| Formula | Symmetry | System | Theory | Remark | Result |
|---|---|---|---|---|---|
| NbTlO4 | P2/c | - | r2SCAN meta-GGA | without LO-TO splitting | ω_max(Γ) 775 cm-1 |
| NbTaBaO6 | P3c1 | - | PBEsol, quasi-harmonic to first order | - | PBEsol coefficient of linear thermal expansion (CLTE) at 300 K, averaged over the three axes 4.9 10⁻⁶/K; PBEsol mean coefficient of linear thermal expansion (CLTE) between 300 and 1000 K 5.9 10⁻⁶/K; Grüneisen γ (PBEsol, 300 K) 0.58; PBEsol thermal pressure coefficient at 300 K 1.19 MPa/K |
| AuThGe | P-6m2 | - | r2SCAN meta-GGA | - | mass density 12.12 g/cm^3; E_hull (compound itself excluded from the hull) 14 meV/atom; density of states at the Fermi energy 0.73 per eV per atom |
| LaSrLiH6 | F-43m | - | r2SCAN meta-GGA | - | mass density 4.04 g/cm^3; E_hull (compound itself excluded from the hull) 95 meV/atom; E_coh per atom 2.91 eV atom⁻¹ |
| Zn2Ir2Li | R-3m | wavelength: 517, thickness: 10 | r²SCAN+rVV10 | - | average C_abs/V of a small sphere in water (λ = 400–700 nm) 10.3 μm² per μm³; average C_abs/V of a small sphere in water (λ = 700–1350 nm) 5.0 μm² per μm³; average interband ε2 from 800 to 2500 nm 20.6 |
| W2RbSbO8 | Cc | - | r2SCAN meta-GGA | - | electronic dielectric permittivity εel (r2SCAN meta-GGA) 4.74 |
| MoWO4 | P2_1 | - | r²SCAN, for the best-conducting or the mean polarisation | - | lowest plasmon energy for the electric field along the most conductive direction or averaged over directions 2.23 eV |
| InNaK2F6 | Fm-3m | - | r²SCAN+rVV10 | - | net spin moment 0.00 μ_B/atom |
| Cu2Ge | P4/nmm | - | DFT (PBEsol) | - | mass density 8.28 g/cm^3; density of states at the Fermi energy 0.34 per eV per atom |
| PbB2F8 | P-4 | - | r²SCAN+rVV10 | - | net spin moment 0.00 μ_B/atom |
| InCsBr3 | Fm-3m | - | r²SCAN+rVV10 | - | mean atomic volume 37.0 A^3/atom |
| TiSr2BaO5 | P4/mmm | - | r2SCAN meta-GGA | without LO-TO splitting | ω_max(Γ) 609 cm-1 |